Calculated properties

GaMoO3 (space group C2/c), (22-1)-oriented surface by band alignment (HSE06, as a correction to r2SCAN+U) (remark: about 1.3 eV more on a face of like energy) → HSE06 conduction band offset relative to GaAs 0.73 eV
PdSiB2O6 (space group I-42d) by r2SCAN+rVV10 → net magnetization 0.00 μB/atom
Rb4Hf2B7N7F12 (space group P3) by r²SCAN → crystal density 3.72 g cm⁻³, cohesive energy 5.87 eV/atom
CmC2 (space group Cmcm) by r²SCAN → average surface energy of the equilibrium crystal shape 1.18 J/m², degree of flatness of the equilibrium particle shape 1.25, elongation of the equilibrium crystal habit 1.18, Wadell sphericity of the Wulff polyhedron 0.89, ΔEf (5 nm particle) -0.045 eV/atom
NaRhS2 (space group R-3m) by r²SCAN → rigidity modulus 40 GPa, Young's modulus of elasticity 102 GPa
MgGe3O7 (space group P-1), (-124)-oriented surface by r²SCAN → E_surf 1.09 J/m²
Ti28N33 (space group Fmmm) by r²SCAN → enthalpy of formation -1.79 eV/atom
KErTe2 (space group R-3m) by r2SCAN+rVV10 → average surface energy of the equilibrium crystal shape 0.42 J/m², fractional area of the dominant set of symmetry-equivalent faces on the Wulff polyhedron 83 %, degree of flatness of the equilibrium particle shape 1, elongation of the equilibrium crystal habit 1, Wadell sphericity of the Wulff polyhedron 0.84, ΔEf (5 nm particle) -1.508 eV/atom
yttrium pyrosilicate (space group P21/m) by r²SCAN → enthalpy of formation -3.50 eV/atom
AcSCl (space group R-3m) by r2SCAN+rVV10 → crystal density 5.58 g cm⁻³, decomposition energy (negative if stable) 0 meV atom⁻¹, cohesive energy 5.48 eV/atom
In2AlP3 (space group Imm2) by HSE06 with spin-orbit coupling where it matters, at 300 K → hole density-of-states effective mass (HSE06) 0.63 m_e
L11 PtCu (space group R-3m), (01-15)-oriented surface by r²SCAN → E_surf 1.96 J/m²
TaNb2O6 (space group P21/c), (010)-oriented surface by r²SCAN (remark: perhaps lowered by a distortion) → E_surf 1.18 J/m²
Fe3CoAs8 (space group P2/m), (120)-oriented surface, slab: large by RPBE → hydrogen adsorption energy calculated with the RPBE functional -0.07 eV, chlorine adsorption energy calculated with the RPBE functional -0.37 eV, ΔE_H* − ΔE_Cl* (RPBE) 0.31 eV
Be2Ge2AsP3 (space group C2) by HSE06 → computed band gap 1.46 eV
Tl2SnTe5 (space group I4/mcm) by HSE06 → computed band gap 0.29 eV [experiment: Tl2SnTe5 (phase not stated): band gap = 0.25 eV (Seebeck curve shape)]